Simulation summary

Within r²SCAN, an O atom (bonded to 2 In and 1 Zn; 3.41 Å from the defect) at an O vacancy holding one H (charge -1; as H on metal; the missing O was bonded to 1 Ga and 2 Zn; nearest metals Zn at 1.4 Å, Ga at 1.8 Å, Zn at 2.0 Å, Zn at 3.4 Å and In at 3.6 Å) in amorphous In-Ga-Zn-O (In:Ga:Zn = 1:1:4) (remark: not checked against measurements; a learned potential made the glass; it may ionize in a larger cell; metals trap two of the electrons, and in HSE06 such forms are almost never as stable as charge +1; without the cell's charged background, about 0.2 eV higher per unit of positive charge; with the core hole its sign may differ) is found to have an O 1s binding energy shift without final-state effects, relative to the O average in the defect-free film of -0.28 eV and an O 1s binding energy shift without final-state effects, relative to the same atom in the absence of the defect of -0.03 eV. An O atom (of a hydroxyl; neighbours Zn at 2.12 Å (which has 4 O), In at 2.17 Å (6 O), In at 2.30 Å (6 O); H at 0.979 Å; 0.98 Å from the defect) at interstitial H (charge -1; as a hydroxyl; nearest metals Zn at 2.5 Å, In at 2.5 Å, Zn at 2.5 Å, In at 2.9 Å and Zn at 3.1 Å) in amorphous In-Zn oxide (In:Zn = 2:1) was studied in r²SCAN (remark: not checked against measurements; a learned potential made the glass; it may ionize in a larger cell; metals trap two of the electrons, and in HSE06 such forms are almost never as stable as charge +1; without the cell's charged background, about 0.2 eV higher per unit of positive charge; with the core hole its sign may differ), where its O 1s binding energy shift without final-state effects, relative to the O average in the defect-free film equals 0.64 eV and its O 1s binding energy shift without final-state effects, relative to the same atom in the absence of the defect equals 1.47 eV. An O atom (bonded to 2 Ga and 1 Zn; to 3 Ga without the defect; 2.54 Å from the defect) at an O vacancy (charge 0; the missing O was bonded to 2 In, 1 Ga and 1 Zn; nearest metals Zn at 1.4 Å, In at 1.8 Å, In at 2.3 Å, Ga at 2.7 Å and Ga at 3.8 Å) in amorphous In-Ga-Zn-O (In:Ga:Zn = 2:3:1) was studied in r²SCAN (remark: not checked against measurements; a learned potential made the glass; with the core hole its sign may differ), where its O 1s binding energy shift without final-state effects, relative to the O average in the defect-free film equals 0.31 eV and its O 1s binding energy shift without final-state effects, relative to the same atom in the absence of the defect equals 0.10 eV. Within r²SCAN, an O atom (bonded to 1 In and 3 Zn; 3.56 Å from the defect) at interstitial H (charge -1; as H on metal; nearest metals Ga at 1.6 Å, Zn at 2.2 Å, Zn at 2.6 Å, Ga at 3.1 Å and Ga at 3.2 Å) in amorphous In-Ga-Zn-O (In:Ga:Zn = 1:2:1) (remark: not checked against measurements; a learned potential made the glass; usually not the lowest form at this charge; includes a lasting rearrangement of the glass; without the cell's charged background, about 0.2 eV higher per unit of positive charge; with the core hole its sign may differ) is found to have an O 1s binding energy shift without final-state effects, relative to the O average in the defect-free film of -0.45 eV and an O 1s binding energy shift without final-state effects, relative to the same atom in the absence of the defect of -0.08 eV. An O atom (bonded to 2 Ga and 1 Zn; 3.24 Å from the defect) at interstitial H (charge -1; as H on metal; nearest metals Ga at 1.5 Å, Ga at 2.7 Å, Ga at 2.8 Å, Ga at 3.2 Å and Zn at 3.4 Å) in amorphous gallium-zinc oxide (5:1 Ga:Zn) was studied in r²SCAN (remark: not checked against measurements; a learned potential made the glass; usually not the lowest form at this charge; without the cell's charged background, about 0.2 eV higher per unit of positive charge; with the core hole its sign may differ), where its O 1s binding energy shift without final-state effects, relative to the O average in the defect-free film equals -0.28 eV and its O 1s binding energy shift without final-state effects, relative to the same atom in the absence of the defect equals -0.09 eV. Within r²SCAN, an O atom (bonded to 4 In; 3.59 Å from the defect) at an O vacancy (charge +2; the missing O was bonded to 3 In and 1 Ga; nearest metals Ga at 2.0 Å, In at 2.3 Å, In at 2.7 Å, In at 2.8 Å and In at 3.1 Å) in amorphous In-Ga oxide (In:Ga = 3:1) (remark: not checked against measurements; a learned potential made the glass; without the cell's charged background, about 0.2 eV higher per unit of positive charge; with the core hole its sign may differ) is found to have an O 1s binding energy shift without final-state effects, relative to the O average in the defect-free film of 0.81 eV and an O 1s binding energy shift without final-state effects, relative to the same atom in the absence of the defect of 0.29 eV. An O atom (of a hydroxyl; neighbours Zn at 2.08 Å (which has 4 O), Zn at 2.11 Å (4 O), In at 2.13 Å (5 O); H at 0.988 Å; 0.99 Å from the defect) at interstitial H (charge +1; as a hydroxyl; nearest metals Zn at 2.4 Å, Zn at 2.6 Å, Ga at 2.6 Å, In at 2.8 Å and Ga at 2.8 Å) in amorphous In-Ga-Zn-O (In:Ga:Zn = 1:1:2) was studied in r²SCAN (remark: not checked against measurements; a learned potential made the glass; without the cell's charged background, about 0.2 eV higher per unit of positive charge; with the core hole its sign may differ), where its O 1s binding energy shift without final-state effects, relative to the O average in the defect-free film equals 1.12 eV and its O 1s binding energy shift without final-state effects, relative to the same atom in the absence of the defect equals 1.77 eV. An O atom (bonded to 1 In and 2 Ga; 3.18 Å from the defect) at an O vacancy (charge +2; the missing O was bonded to 1 In, 1 Ga and 1 Zn; nearest metals Zn at 2.2 Å, In at 2.4 Å, Ga at 2.7 Å, Ga at 3.2 Å and Ga at 3.8 Å) in amorphous In-Ga-Zn-O (In:Ga:Zn = 1:4:1) was studied in r²SCAN (remark: not checked against measurements; a learned potential made the glass; without the cell's charged background, about 0.2 eV higher per unit of positive charge; with the core hole its sign may differ), where its O 1s binding energy shift without final-state effects, relative to the O average in the defect-free film equals -0.29 eV and its O 1s binding energy shift without final-state effects, relative to the same atom in the absence of the defect equals -0.12 eV. An O atom (bonded to 2 Ga and 1 Zn; 3.71 Å from the defect) at interstitial H (charge +1; as a hydroxyl; nearest metals Ga at 2.3 Å, Zn at 2.5 Å, Zn at 2.5 Å, Ga at 2.9 Å and Ga at 3.1 Å) in amorphous Ga-Zn oxide (Ga:Zn = 2:1) was studied in r²SCAN (remark: not checked against measurements; a learned potential made the glass; without the cell's charged background, about 0.2 eV higher per unit of positive charge; with the core hole its sign may differ), where its O 1s binding energy shift without final-state effects, relative to the O average in the defect-free film equals 0.09 eV and its O 1s binding energy shift without final-state effects, relative to the same atom in the absence of the defect equals 0.20 eV. Within r²SCAN, an O atom (bonded to 1 In, 1 Ga and 1 Zn; 2.93 Å from the defect) at an O vacancy with one H 4.4 Å away (charge -1; as H on metal; the missing O was bonded to 3 In; the metals nearest to the vacant site are In at 1.5 Å, In at 2.2 Å, Ga at 2.5 Å, In at 2.7 Å and In at 3.5 Å) in amorphous In-Ga-Zn-O (In:Ga:Zn = 3:1:2) (remark: not checked against measurements; a learned potential made the glass; it may ionize in a larger cell; metals trap two of the electrons, and in HSE06 such forms are almost never as stable as charge +1; includes a lasting rearrangement of the glass; without the cell's charged background, about 0.2 eV higher per unit of positive charge; with the core hole its sign may differ) is found to have an O 1s binding energy shift without final-state effects, relative to the O average in the defect-free film of -0.14 eV and an O 1s binding energy shift without final-state effects, relative to the same atom in the absence of the defect of 0.20 eV. An O atom (bonded to 3 In and 1 Ga; 3.21 Å from the defect) at an O vacancy (charge 0; the missing O was bonded to 1 In, 1 Ga and 1 Zn; nearest metals Zn at 1.6 Å, Ga at 1.6 Å, In at 2.2 Å, Ga at 3.2 Å and Ga at 3.7 Å) in amorphous In-Ga-Zn-O (In:Ga:Zn = 3:2:1) was studied in r²SCAN (remark: not checked against measurements; a learned potential made the glass; with the core hole its sign may differ), where its O 1s binding energy shift without final-state effects, relative to the O average in the defect-free film equals 0.09 eV and its O 1s binding energy shift without final-state effects, relative to the same atom in the absence of the defect equals -0.16 eV. Within r²SCAN, an O atom (bonded to 1 Ga and 3 Zn; 2.92 Å from the defect) at an O vacancy (charge 0; the missing O was bonded to 1 Ga and 3 Zn; nearest metals Zn at 1.4 Å, Zn at 1.8 Å, Zn at 1.9 Å, Ga at 3.0 Å and Zn at 3.4 Å) in amorphous gallium-zinc oxide (1:5 Ga:Zn) (remark: not checked against measurements; a learned potential made the glass; includes a lasting rearrangement of the glass; with the core hole its sign may differ) is found to have an O 1s binding energy shift without final-state effects, relative to the O average in the defect-free film of 0.04 eV and an O 1s binding energy shift without final-state effects, relative to the same atom in the absence of the defect of -0.15 eV.